Calculated properties

[DFT (r2SCAN)] Zn2Sc2O5 [R3m], Sc and Zn on each other's sites, charge: 0: energy to exchange two nearby atoms = -0.91 eV
[DFT (r2SCAN)] Pb3Th [Pm-3m], interchange of one Pb atom and one Th atom, charge: 0: energy to exchange two nearby atoms = 1.86 eV
[DFT (r2SCAN)] CNiPtSc2 [P4/mmm], interchange of one Ni atom and one Pt atom, charge: 0: energy to exchange two nearby atoms = 1.67 eV
[DFT (r2SCAN)] AuPt [P-3m1], interchange of one Au atom and one Pt atom, charge: 0: energy to exchange two nearby atoms = 0.19 eV
[DFT (r2SCAN)] In3PtSn2Y3 [P-62m], interchange of one In atom and one Sn atom, charge: 0: energy to exchange two nearby atoms = 0.38 eV
[DFT (r2SCAN)] RuSc3Si3 [Pnma], interchange of one Ru atom and one Si atom, charge: 0: energy to exchange two nearby atoms = 1.83 eV
[r2SCAN+U] wolframite-type MnMoO4, interchange of one Mn atom and one Mo atom, charge: 0: energy to exchange two nearby atoms = 2.39 eV
[DFT (r2SCAN)] A-site-ordered spinel Cr4CuInSe8, interchange of one Cu atom and one In atom, charge: 0: energy to exchange two nearby atoms = 0.48 eV
[DFT (r2SCAN)] AlCoMn2 [F-43m], interchange of one Co atom and one Mn atom, charge: 0: energy to exchange two nearby atoms = 0.22 eV
[DFT (r2SCAN)] BaMgO8Si2Sr2 [P-3m1], interchange of one Ba atom and one Sr atom, charge: 0: energy to exchange two nearby atoms = 0.72 eV
[DFT (r2SCAN)] V3GeC [Cmcm], Ge and V on each other's sites, charge: 0: energy to exchange two nearby atoms = 4.71 eV
[r2SCAN+rVV10] ordered Ga0.25Al0.75Sb [P-43m], interchange of one Al atom and one Ga atom, charge: 0: energy to exchange two nearby atoms = -0.01 eV
[r2SCAN+rVV10] BiSb3Te6 [R3m], interchange of one Bi atom and one Sb atom, charge: 0: energy to exchange two nearby atoms = -0.03 eV
[r2SCAN+rVV10] rock salt SnTe [Fm-3m], interchange of one Sn atom and one Te atom, charge: 0: energy to exchange two nearby atoms = 1.56 eV
[DFT (r2SCAN)] As2Ni2U [P4/nmm], interchange of one As atom and one Ni atom, charge: 0: energy to exchange two nearby atoms = 2.24 eV
[DFT (r2SCAN)] CaIrO3 [Pnma], interchange of one Ca atom and one Ir atom, charge: 0: energy to exchange two nearby atoms = 2.43 eV